DFT results

[r2SCAN] Sr2CuF8 in C2/m: density = 3.992 g/cm³, mean distance to the nearest neighbour = 2.033 Å, lattice constant a = 9.922 Å, lattice constant b = 7.503 Å, lattice constant c = 4.651 Å, β of the conventional cell = 110.1 °